| crystal | space group | case | theory | remark | substitutional energy [eV] |
|---|---|---|---|---|---|
| AlFeHfPt | F4̄3m | Ga-on-Al substitution (Ga_Al), on 1 of 8 sublattice sites | PET-OMat-S (machine-learned potential) | - | 0.52 |
| Ba₆Ni₅O₁₅ | R32 | Au-on-Ni substitution (Au_Ni) (site 2 of 3), on 1 of 5 sublattice sites | HSE | doubtful: it includes the strain energy of another functional's geometry | 3.22 |
| NiAg2CuO4 | P2/m | Mg substituting for Ni, 1 in 4 | GGA-PBEsol | - | -3.51 |
| D019 SnTi₃ | - | Nb-on-Sn substitution (Nb_Sn), on 1 of 6 sublattice sites | GGA-PBEsol | - | 2.00 |
| CaIr₂Nb₂ | I4/mmm | Ta-on-Nb substitution (Ta_Nb), on 1 of 10 sublattice sites | GGA-PBEsol | - | -0.13 |
| As₃CsMg₄ | P4/mmm | Ge-on-As substitution (Ge_As) (8-fold site), on 1 of 12 sublattice sites | SevenNet-l3i5 (machine-learned potential) | - | 0.98 |
| rock salt CdO | - | Br-on-O substitution (Br_O), on 1 of 16 sublattice sites | GGA-PBEsol | - | 2.48 |
| Hf₃MgPd₁₂ | P4/mmm | Co-on-Pd substitution (Co_Pd) (site 1 of 5), on 1 of 24 sublattice sites | MACE-MPA-0 (machine-learned potential) | - | 1.31 |
| AsCoFe | P6̄2m | Mn-on-Fe substitution (Mn_Fe), on 1 of 9 sublattice sites | r²SCAN | doubtful | -0.76 |
| FePtSc₂ | Fm3̄m | Ni-on-Fe substitution (Ni_Fe), on 1 of 8 sublattice sites | BLYP | doubtful: it includes the strain energy of another functional's geometry | -0.94 |
| AlCZr₃ | Cmcm | Hf-on-Zr substitution (Hf_Zr) (15-fold site), on 1 of 18 sublattice sites | r2SCAN+SOC | doubtful: it includes the strain energy of another functional's geometry | 0.01 |
| P₂PtSi₃ | P1 | Sb-on-Si substitution (Sb_Si) (site 3 of 6), on 1 of 24 sublattice sites | HSE | doubtful: it includes the strain energy of another functional's geometry | 2.09 |
| fcc Fe | Fm3̄m | Ge on a lattice site (Ge_Fe), on 1 of 27 sublattice sites | r²SCAN | - | -0.45 |
| InGa5Sb6 | R3 | Se substituting for Sb (site 4 of 4), 1 in 24 | r²SCAN | doubtful | 0.18 |
| Mg₃Nb₆O₁₁ | P3̄m1 | Ca-on-Mg substitution (Ca_Mg) (4-fold site), on 1 of 6 sublattice sites | GGA-PBEsol | - | -0.44 |
| PdPtSi | Pnma | Ni-on-Pd substitution (Ni_Pd), on 1 of 8 sublattice sites | r²SCAN | - | 0.77 |
| AlBIn₂Sb₄ | Pmm2 | Si-on-B substitution (Si_B), on 1 of 4 sublattice sites | GGA-PBEsol | - | -1.10 |
| Al₇Ti | C2/m | Ta-on-Ti substitution (Ta_Ti), on 1 of 9 sublattice sites | MACE-MPA-0 (machine-learned potential) | - | 0.19 |
| 2H-AgAlO₂ | - | Au-on-Ag substitution (Au_Ag), on 1 of 8 sublattice sites | GGA-PBEsol | - | 0.16 |
| Ca₃O₈V₂ | C2/m | Pd-on-Ca substitution (Pd_Ca) (site 1 of 2), on 1 of 12 sublattice sites | r2SCAN+rVV10 | doubtful: it includes the strain energy of another functional's geometry | 7.68 |
| Nb₅Te₄ | I4/m | Ir-on-Nb substitution (Ir_Nb) (7-fold site), on 1 of 15 sublattice sites | r²SCAN | - | 0.99 |
| Ag₂BeGeS₄ | I4̄ | Bi-on-Ge substitution (Bi_Ge), on 1 of 4 sublattice sites | r²SCAN | - | 1.65 |
| F₃Rh | Fd3̄m | Br-on-F substitution (Br_F), on 1 of 24 sublattice sites | SevenNet-0 (machine-learned potential) | - | 1.29 |
| Al₉Ni₂Sr | P6/mmm | Cu-on-Ni substitution (Cu_Ni), on 1 of 12 sublattice sites | r²SCAN | - | 1.64 |
| Au₇Bi | Fm3̄m | Sn-on-Bi substitution (Sn_Bi), on 1 of 4 sublattice sites | GGA-PBEsol | doubtful | -0.80 |
| GaAl3As2Sb2 | P-4m2 | Sn substituting for Ga, 1 in 4 | PBEsol+D3 | doubtful: it includes the strain energy of another functional's geometry | 1.11 |
| weberite-type Na₂O₇Te₂ | - | Zn-on-Na substitution (Zn_Na) (site 1 of 2), on 1 of 8 sublattice sites | r²SCAN | - | 1.56 |
| Ba₃Ge₄In₂ | C2/m | Sb-on-Ge substitution (Sb_Ge) (next to 3 In), on 1 of 12 sublattice sites | GGA-PBEsol | - | -0.28 |
| CaPt₂Y | Fm3̄m | Ir-on-Pt substitution (Ir_Pt), on 1 of 16 sublattice sites | SevenNet-0 (machine-learned potential) | - | 1.05 |
| Al₄Au₃GaLa₂ | C222 | Lu-on-La substitution (Lu_La), on 1 of 6 sublattice sites | SCAN+rVV10 | doubtful: it includes the strain energy of another functional's geometry | 0.93 |
| ordered PtS₀.₅Se₁.₅ | - | Al-on-Pt substitution (Al_Pt) (next to 6 Se) in a sheet, on 1 of 12 sublattice sites | r²SCAN | - | -0.52 |
| CuLaSrTe₃ | Cmcm | Zn-on-Cu substitution (Zn_Cu), on 1 of 6 sublattice sites | HSE | doubtful: it includes the strain energy of another functional's geometry | 0.68 |